DFT results

According to PBE+D3(BJ), a sheet of HfZrS4 (space group C2/m) (2 layers) has a calculated energy band gap of 1.03 eV.
According to PBEsol, AlIn2GaN4 (space group Cm) has a calculated energy band gap of 0.69 eV.
According to AM05, Ta₂NbCN₂ (space group P3m1) has a calculated energy band gap of 0.00 eV.
At the r2SCAN level, SnSi3 (space group C2/m) shows a calculated energy band gap of 0.37 eV.